{"compound": "Ca2LaTaO6", "space_group": "C2/m", "system": "(010) surface, 11.7 Å film", "method": "DFT-HSE06", "nearest-neighbor distance averaged over all atoms [angstrom]": 2.091, "film thickness (nucleus to nucleus) [angstrom]": 11.09, "minimum interatomic distance [angstrom]": 1.837}